Compound & Symmetry & Functional & Calculated band gap [eV] \\
\hline
Ra$_{2}$SiO$_{4}$ & C2/m & DD-RSH-CAM with spin-orbit coupling & 6.96 \\